Calculations on C on P's site at the P core of the 30° Shockley partial in InP (F-43m) (Burgers vector 1/6⟨112⟩, line along ⟨110⟩, glide plane (111), core structure: glide set, with its core atoms paired along the line, one defect per 16.7 Å of line) with HSE06 on r2SCAN geometries (remark: not checked against measurements) yield a lowest-formation-energy charge state in the dislocation core, EF at midgap of -1 e and a most stable charge state in the bulk with the Fermi level at mid-gap of -1 e.

With r2SCAN+rVV10 on r2SCAN geometries, we obtain for an added La atom in a-La2Si2O7 (EF halfway between the valence and conduction band edges) (remark: not checked against measurements; a learned potential made the glass) a most stable charge state of 3 e.

With r2SCAN+rVV10 on r2SCAN geometries, we obtain for an added Zn atom in a-Ga2O3 (EF halfway between the valence and conduction band edges) (remark: not checked against measurements; a learned potential made the glass) a most stable charge state of 2 e.

With r2SCAN+rVV10 on r2SCAN geometries, we obtain for an extra Rh atom in amorphous GeSe (Fermi level at mid-gap) (remark: not checked against measurements; a learned potential made the glass) a most stable charge state of 0.00 e.

With HSE06 on r2SCAN geometries, we obtain for Si on the Ga sublattice at the As-terminated core of the Frank partial dislocation of vacancy character in gallium arsenide (GaAs) (F-43m, #216) (Burgers vector b = 1/3⟨111⟩, dislocation line ∥ ⟨110⟩, stacking fault plane (111), most stable core found, defect spacing along the line 16.0 Å) (remark: not checked against measurements) a lowest-formation-energy charge state in the dislocation core, EF at midgap of 1 e and a most stable charge state in the bulk with the Fermi level at mid-gap of 1 e.

Calculations on Hf interstitial at the perfect screw dislocation in Si (Fd-3m, #227) (Burgers vector 1/2⟨110⟩, line along ⟨110⟩, core structure: glide set, reconstructed with a double period, one defect per 15.4 Å of line) with HSE06 on r2SCAN geometries (remark: not checked against measurements) yield a lowest-formation-energy charge state in the dislocation core, EF at midgap of 0.00 e, a most stable charge state in the bulk with the Fermi level at mid-gap of 1 e, a (+1/0) transition level above the bulk valence band maximum for the defect at the dislocation core of 0.43 eV, an ε(+3/+2) − E_VBM in the bulk of 0.07 eV, an ε(+2/+1) − E_VBM in the bulk of 0.25 eV and an ε(+1/0) − E_VBM in the bulk of 0.95 eV.

With r2SCAN+rVV10 on r2SCAN geometries, we obtain for Mo_i in a-SiCN:H ([H] = 21 at.%) (EF halfway between the valence and conduction band edges) (remark: not checked against measurements; the glass is a bond-switching model; no lower charge was tried; the guest binds to a flaw of the glass in some cells) a most stable charge state of 0.00 e.

With HSE06 on r2SCAN geometries, we obtain for In on B's site at the As core of the 30° Shockley partial in BAs (F-43m) (Burgers vector 1/6⟨112⟩, line along ⟨110⟩, glide plane (111), core structure: glide set, with its core atoms paired along the line, one defect per 13.5 Å of line) (remark: not checked against measurements) a lowest-formation-energy charge state in the dislocation core, EF at midgap of 0.00 e and a most stable charge state in the bulk with the Fermi level at mid-gap of 0.00 e.

Calculations on an extra Sn atom in silicon-rich hydrogenated amorphous silicon nitride (SiN:H) with 13% H (Fermi level at mid-gap) with PBEsol on r2SCAN geometries (remark: not checked against measurements; the glass is a bond-switching model; no lower charge was tried) yield a most stable charge state of 0.00 e.

Calculations on an additional Mo atom in BPSG containing three B and two P atoms for every 14 Si atoms (EF halfway between the valence and conduction band edges) with r2SCAN meta-GGA (remark: not checked against measurements; the glass is a bond-switching model; no lower charge was tried) yield a most stable charge state of 0.00 e.

Calculations on an interstitial Y atom in organosilicate glass (SiCOH) with CH3:Si = 1:1 (EF halfway between the valence and conduction band edges) with r2SCAN+rVV10 on r2SCAN geometries (remark: not checked against measurements; the glass is a bond-switching model; a higher charge may be more stable) yield a most stable charge state of 1 e.

With HSE06 on r2SCAN geometries, we obtain for an added Y atom in a-TiO2 (EF halfway between the valence and conduction band edges) (remark: not checked against measurements; a learned potential made the glass) a most stable charge state of 3 e.